First-principles data

Hg₃MnO₂F₆ in P3̄m1 | r2SCAN+U+rVV10 | mean Bader charge (Hg) 1.18 e | mean Bader charge (Mn) 2.27 e | mean Bader charge (O) -0.90 e | mean Bader charge (F) -0.67 e
Ti₄Co₃Ni in R3̄m | r²SCAN | shear modulus 75.1 GPa | Young's modulus 195 GPa | Poisson ratio 0.30 | density 6.62 g/cm³ | hydrostatic bulk modulus 159 GPa | universal anisotropy index 0.18